compound  symmetry  case  method  remark  proportion of the vibrational mode's kinetic energy carried by an N neighbour 2.03 Å away from the Li of the defect (greater share of 2 such neighbours)  KE(N)/KE(mode) for N at 2.03 Å from defect Li (lower ratio of 2 such atoms)  fraction of the mode's kinetic energy on one N atom 2.02 Å from the defect Li atom
wurtzite gallium nitride  P6_3mc  In–Li defect pair (In_Ga–Li_Ga), charge -2, Cs symmetry, local vibrational mode: the 2nd highest of 9, mostly of atoms other than the defect's Li  r2SCAN  may lie within the host's longitudinal optical band  0.30  0.27  0.10